Calculated properties

Crystal  Functional  Energy released upon reaction with solid S [eV atom⁻¹]
cementite-type Pd3P  r²SCAN  0.46